[DFT (PBEsol)] Sc3VFe4 [R-3m]: electronic DOS in a window of about ±0.2 eV centered on the Fermi energy = 0.882 states/eV per atom, near-E_F spin polarization = -45.54 %, maximum spin magnetic moment on a single atom = 0.452 μB
[DFT-LDA] MnNi7 [Fm-3m], at p = 16 GPa: electronic DOS in a window of about ±0.2 eV centered on the Fermi energy = 1.525 states/eV per atom, near-E_F spin polarization = -31.39 %, maximum spin magnetic moment on a single atom = 2.590 μB
[DFT (PBEsol)] ScZrP2 [P4/mmm]: electronic DOS in a window of about ±0.2 eV centered on the Fermi energy = 0.340 states/eV per atom, mean magnitude of the group velocity on the Fermi surface = 7.018 10⁵ m/s
[DFT (PBEsol)] Ir7Hg [Fm-3m], fixed Ir7In cell (remark: doubtful): electronic DOS in a window of about ±0.2 eV centered on the Fermi energy = 1.032 states/eV per atom
[r2SCAN meta-GGA] FeMn [Pm-3m]: electronic DOS in a window of about ±0.2 eV centered on the Fermi energy = 0.869 states/eV per atom, mean magnitude of the group velocity on the Fermi surface = 3.029 10⁵ m/s, near-E_F spin polarization = 91.21 %, maximum spin magnetic moment on a single atom = 3.286 μB
[MGGAC] Co2AlSn2 [P-3m1], +2% biaxial strain in the (10-10) plane, other dimensions held: electronic DOS in a window of about ±0.2 eV centered on the Fermi energy = 0.347 states/eV per atom
[HSE06 hybrid DFT] RuCoPtAl [F-43m]: electronic DOS in a window of about ±0.2 eV centered on the Fermi energy = 0.380 states/eV per atom, near-E_F spin polarization = -26.78 %, maximum spin magnetic moment on a single atom = 1.906 μB
[DFT (PBEsol)] Ta2WGe2 [P4/mbm], -3% biaxial strain in the (001) plane: electronic DOS in a window of about ±0.2 eV centered on the Fermi energy = 0.544 states/eV per atom, total energy per atom referenced to zero strain = 32.19 meV atom⁻¹, average in-plane stress (tensile positive) = -10.74 GPa